Simulation summary

- LaBiOSe$_2$ [No. 129]: DFT (r2SCAN) formation energy -1.9 eV per atom
- K$_2$CaMgF$_6$ [No. 225]: DFT (r2SCAN) formation energy -3.6 eV per atom
- Ag$_2$HgI$_3$Cl [No. 1]: DFT (r2SCAN) formation energy -0.4 eV per atom
- Sc$_3$MoC$_4$ [No. 71]: DFT (r2SCAN) formation energy -0.5 eV per atom
- CaY$_2$H$_4$O$_2$ [No. 139]: DFT (r2SCAN) formation energy -1.8 eV per atom
- cubic perovskite CsHgF3 [Pm-3m]: r2SCAN+rVV10 formation energy -2.2 eV per atom
- LiCa$_2$YO$_4$ [No. 42]: DFT (r2SCAN) formation energy -3.2 eV per atom
- BiCl2F [P21/m]: r2SCAN+rVV10 formation energy -1.7 eV per atom
- LaLuCo$_4$ [No. 216]: DFT (r2SCAN) formation energy 0.0 eV per atom
- Sr$_2$WO$_5$ [No. 12], nonmagnetic calculation: DFT (r2SCAN) formation energy -3.0 eV per atom
- HfSeS2 [Pm]: r2SCAN+D4 formation energy -1.3 eV per atom
- PtAu$_2$Te$_6$ [No. 162]: r2SCAN+rVV10 formation energy -0.2 eV per atom